First-principles data

1. PdNiGe2 (Pmn2_1), -1.2% isotropic strain within the (001) plane: DFT (PBEsol) maximum first-shell bond length around germanium 2.850 Å, out-of-plane strain normal to (001) 1.472 %
2. Sr3CrMnO7 (Aea2): PBE+U unit cell dimension a 5.478 Å, cell parameter along the b axis 5.478 Å, c-axis length 20.22 Å
3. TlPbI3 (Cmcm), +1.5% shear strain between [001] and [100]: DFT-LDA harmonic average of the effective mass of holes over crystal directions 0.763 m0
4. ordered Li0.8Na0.2F (I4/mmm), under +3.38% shear between [001] and [100]: vdW-DF-cx (remark: doubtful) harmonic average of the effective mass of holes over crystal directions 2.422 m0
5. NaLaBi (I4/mmm): DFT (PBE) average volume per atom 37 Å³ per atom
6. ordered GaSn0.75Si0.25 (I-42m): PET-OMAD-S (machine-learned potential) (remark: without LO-TO splitting) maximum zone-center phonon frequency (no LO-TO splitting) 273 1/cm
7. NiAs-type CrTe (P6_3/mmc): DFT (r2SCAN) magnetic moment per atom 2.0 Bohr magnetons per atom [measured: saturation moment per atom = 1.15 μB (NiAs type)]
8. PtAgCu2 (R-3m): DFT (PBEsol) average DOS within approximately ±0.2 eV of the Fermi level 0.330 states/eV per atom, mean magnitude of the group velocity on the Fermi surface 9.002 10⁵ m/s, unscreened plasma energy averaged over polarisation directions 7.309 eV, unscreened plasma energy in the basal plane 7.683 eV, c-axis unscreened plasma energy 6.496 eV, ρ_0λ averaged over transport directions 8.492 10⁻¹⁶ Ω m²